First-principles data

r2SCAN run on Sc at the Σ5 (210)[001] symmetric tilt grain boundary in bcc Mo, substituting on the most compressed Mo site, one solute atom per 0.89 nm² (remark: this method missed its lab check) finished: segregation energy from a substitutional site in bulk Mo (negative if bound) = 0.02 eV